Computed values

Within LAK on r2SCAN geometries, an O atom (bonded to 1 In, 1 Ga and 1 Zn; 2.33 Å from the defect) at an O vacancy holding one H (charge +1; as H on metal; the missing O was bonded to 1 Ga and 3 Zn; nearest metals Ga at 1.8 Å, Zn at 2.1 Å, Zn at 2.3 Å, Zn at 2.8 Å and Zn at 2.9 Å) in amorphous InGaZnO₄ generated with a cooling rate of 270 K/ps (remark: such values missed their lab check; a learned potential made the glass) is found to have a ¹⁷O quadrupole coupling C_Q (eQV_zz/h) of 5.09 MHz.